Computed values

* CdZn2Se3 in P63mc, (10-10) surface, 7.1 Å film: DFT-r2SCAN ionization potential (IP) 5.8 eV
* BiS3Sb in Cm, no. 8, two-dimensional crystal, 2-layer: PBE+D3(BJ) ionization potential (IP) 5.9 eV
* InAl3P4 in P3m1, (11-20) surface, 5.9 Å film: DFT-PBE ionization potential (IP) 5.7 eV
* SnSeS in Imma, (110) surface, 10.8 Å film: HSE06@PBE ionization potential (IP) 6.4 eV